{"compound": "CaRu2Ge2 (101) surface", "space_group": "I4/mmm, #139", "system": "Ge-terminated, with Ru beneath", "method": "r²SCAN", "surface formation energy [J m-2]": 1.79}
{"compound": "SrMg4Au (001) surface", "space_group": "Pmma, #51", "system": "Sr-terminated, with 2 Mg beneath", "method": "r²SCAN", "surface formation energy [J m-2]": 0.67}
{"compound": "Ge3O4 (100) surface", "space_group": "Pbam, #55", "system": "GeO-terminated, with O beneath", "method": "r²SCAN", "surface formation energy [J m-2]": 0.43}
{"compound": "TiRhSi (100) surface", "space_group": "Pnma, #62", "system": "Ti-terminated, with Rh beneath", "method": "r²SCAN", "surface formation energy [J m-2]": 2.52}